Calculated properties

| crystal | case | method | remark | result |
|---|---|---|---|---|
| low-density amorphous InGaZnO4 (5.53 g/cm³) | O atom (bonded to 1 In, 1 Ga and 1 Zn; to 1 In, 1 Ga and 2 Zn without the defect; 1.59 Å from the defect) at interstitial H (charge -1; as a hydroxyl; nearest metals Zn at 2.4 Å, Zn at 2.5 Å, Zn at 2.7 Å, In at 3.2 Å and Ga at 3.3 Å) | LAK on r2SCAN geometries | such values missed their lab check; a learned potential made the glass; it may ionize in a larger cell; metals trap two of the electrons, and in HSE06 such forms are almost never as stable as charge +1; includes a lasting rearrangement of the glass | ¹⁷O quadrupole coupling constant (C_Q) -2.48 MHz |
| amorphous SiO2 with 4.1 F per nm² | reaction MoCl5 → MoCl4* + Cl* (opening one of the surface's Si-O bonds), 1.45 nm² cell | HSE06-D3(BJ)//r2SCAN+rVV10 | r2SCAN+rVV10 missed its lab check on barriers; one patch of a glass that a learned potential made; the slab has a lower form | Ea from the adsorbed state 1.40 eV; ETS relative to the separated reactants 0.51 eV |
| Si(100)-(2×1), with one Cl on each dimer atom | etch step Cl2(g) → Cl (held as an anion, near the surface but with no covalent bond to it) + Cl (on the site's own Si and its neighbour Si), with the surface's Si-Si (the named bond) parted (the first reaction of Cl2 near the Si-Si dimer bond of (*Ge)(*Si)(*SiCl)SiCl; Ge in place of one of the site's Si neighbours), 1.18 nm² cell | HSE06-D3(BJ)//r2SCAN+rVV10 with a ωB97M-V cluster correction | r2SCAN+rVV10 missed its lab check on barriers; another bond may react more easily | intrinsic activation energy (relative to the adsorbed reactant) 0.99 eV; transition state energy with respect to the separated reactants 0.81 eV; Ea,rev 0.72 eV; effective barrier, defined as the largest rise from any state to a later state 0.99 eV |
| CHF3 adsorbed on fluorinated monoclinic HfO2(001) with 7.6 bridging F per nm² | molecular adsorbate, areal density 0.95 nm⁻² | ωB97M-V//r2SCAN+rVV10 | not checked against measurements; one of several forms of this termination; the surface is metastable, as it has a lower form | ΔE_ads (negative means binding) -0.63 eV |